formula & space group & system & theory & remark & result \\
\hline
hexagonal Ni$_3$LuSi$_2$ & P6/mmm & biaxially strained by +0.5% in the (0001) plane & MGGAC & - & electronic density of states near the Fermi level (within about 0.2 eV) 0.608 states/eV per atom \\
tetragonal SnAuCu & I4/mmm & +3.6% strain along [100], no Poisson relaxation & GGA-PBEsol & - & electronic density of states near the Fermi level (within about 0.2 eV) 0.306 states/eV per atom; E$_{strain}$ 9.306 meV atom⁻¹; uniaxial stress σ (positive in tension) 4.469 GPa \\
HfCr2N & Cmmm & - & r²SCAN+rVV10 & - & electronic density of states near the Fermi level (within about 0.2 eV) 0.816 states/eV per atom; average v$_F$ 2.368 10⁵ m/s \\
tetragonal Bi$_5$SiS$_4$ & I4/m & - & r²SCAN & - & electronic density of states near the Fermi level (within about 0.2 eV) 0.506 states/eV per atom \\
tetragonal Al$_3$Cu$_2$Pd & P4/mmm & biaxially strained by -0.8% in the (001) plane & HSE12 & - & electronic density of states near the Fermi level (within about 0.2 eV) 0.147 states/eV per atom \\
monoclinic Ga$_2$Mn$_2$Y$_2$B & C2/m & (100)-plane biaxial strain: +1%, cell clamped out of plane & AM05 & - & electronic density of states near the Fermi level (within about 0.2 eV) 0.647 states/eV per atom \\
tetragonal Al$_5$PtCo$_4$ & P4/mmm & biaxially strained by +0.8% in the (001) plane & r²SCAN & - & electronic density of states near the Fermi level (within about 0.2 eV) 0.335 states/eV per atom; E$_{strain}$ 1.434 meV atom⁻¹; average in-plane normal stress (+ tensile, − compressive) 2.363 GPa \\
Al2GeO2 & I4/mmm & - & BEEF-vdW & - & electronic density of states near the Fermi level (within about 0.2 eV) 0.281 states/eV per atom \\
hexagonal Sn$_2$Ga$_3$PdCd$_3$ & P-62m & - & r²SCAN & doubtful & electronic density of states near the Fermi level (within about 0.2 eV) 0.429 states/eV per atom \\
tetragonal Ir$_8$Si & I4/mmm & - & HSEsol & - & electronic density of states near the Fermi level (within about 0.2 eV) 0.784 states/eV per atom \\
eta-Sn$_4$Au & Ccce & uniaxial [010] strain of +3% & LDA & - & electronic density of states near the Fermi level (within about 0.2 eV) 0.426 states/eV per atom \\
MgCdSTe & Amm2 & - & LDA & - & electronic density of states near the Fermi level (within about 0.2 eV) 0.160 states/eV per atom; average v$_F$ 5.198 10⁵ m/s \\